First-principles data

compound, space group, system, functional, remark, E_f [eV per atom], measured
tetragonal MgCd2HgS4, "I-42m, no. 121", -, MACE-MPA-0 (machine-learned potential), -, -0.71, -
CsTaBr3, P63/mmc, -, AM05, doubtful: it includes the strain energy of another functional's geometry, -0.97, -
trigonal Hf2SnS3Se3, "P3m1, no. 156", -, hybrid DFT (HSE06), doubtful: it includes the strain energy of another functional's geometry, -1.19, -
orthorhombic Mn4FeGe, "Cmmm, no. 65", -, DFT (PBEsol), doubtful, -0.09, -
hexagonal CaAs, "P63/mmc, no. 194", starting prototype: wurtzite, DFT (PBEsol), -, -0.56, -
Y2Cr2C3, C2/m, -, revTPSS, doubtful: it includes the strain energy of another functional's geometry, -0.41, -
rhombohedral Rb2KCu3As2, "R-3m, no. 166", -, hybrid DFT (HSE06), -, -0.38, -
tetragonal MnPd2Al, "I4/mmm, no. 139", -, DFT (PBEsol), -, -0.56, -
In3Al2P5, R3m, -, optPBE-vdW, doubtful: it includes the strain energy of another functional's geometry, -0.39, -
rhombohedral Ga2Al2BSb5, "R3m, no. 160", -, PET-OMAD-S (machine-learned potential), -, 0.08, -
tetragonal CaSn2Cu3O6, "P4mm, no. 99", -, r2SCAN+D3(BJ), -, -1.22, -
rhombohedral Sb4Se3, "R-3m, no. 166", -, r2SCAN+rVV10, -, -0.19, -
Sc4BiSe3, Pmmm, -, LAK, doubtful: it includes the strain energy of another functional's geometry, -1.30, -
tetragonal AgIn6Sb, "P4/mmm, no. 123", -, MS0, doubtful: it includes the strain energy of another functional's geometry, 0.05, -
tetragonal MgPbBi2, "P4/mmm, no. 123", -, optB88-vdW, -, -0.02, -
trigonal Hg2Mg2SeTe3, "P3m1, no. 156", -, r2SCAN-L, -, -0.57, -
trigonal HfZrV2N4, "P3m1, no. 156", -, PET-OMat-S (machine-learned potential), doubtful: it includes the strain energy of another functional's geometry, -1.00, -
hexagonal BaNi4O7, "P63/m, no. 176", -, r2SCAN+rVV10, -, -1.43, -
cubic Nb6MnIn, "Pm-3, no. 200", -, PET-OMat-S (machine-learned potential), -, 0.06, -
tetragonal Ti2MnIr2PdSn2, "P-4m2, no. 115", -, PET-OMat-S (machine-learned potential), -, -0.49, -
Ti4CoAg, P4/mmm, -, DFT (r2SCAN), -, -0.17, -
trigonal Sc4Sb2BiP, "P-3m1, no. 164", -, r2SCAN+SOC, -, -1.18, -
rhombohedral Pd4B, "R-3m, no. 166", -, PET-OMAD-S (machine-learned potential), -, -0.15, -
Ba2HfBiO6, P-1, -, optPBE-vdW, doubtful: it includes the strain energy of another functional's geometry, -2.81, -
orthorhombic W3CP, "Cmcm, no. 63", -, SevenNet-l3i5 (machine-learned potential), doubtful: it relaxed to a cell whose proportions differ from the given one's by over 8%, -0.06, -
tetragonal TiRhCoIn, "I-4m2, no. 119", -, DFT (r2SCAN), doubtful: it includes the strain energy of another functional's geometry, -0.53, -
tetragonal Ti2MoGe2, "P4/mbm, no. 127", -, AM05, -, -0.62, -
monoclinic silicon diselenide, "P21/c, no. 14", -, DFT (LDA), -, -0.38, "SiSe2 (phase not stated): formation enthalpy = -177.6 kJ/mol, or -0.6136 eV/atom (single crystal, 298.15 K, fluorine combustion calorimetry)"
AlPSe, P21/m, -, r2SCAN+D3(BJ), -, -0.57, -
trigonal Ti6In2O, "P-3m1, no. 164", P-3m1 symmetry prior to optimization, MACE-MPA-0 (machine-learned potential), -, -0.77, -
Mg3Y3PtCu2, P-62m, -, DFT (LDA), -, -0.42, -
rhombohedral LaY3Zn3Ga, "R-3m, no. 166", "R-3m-ordered, unlike-pair fraction 50%", DFT (PBEsol), -, -0.40, -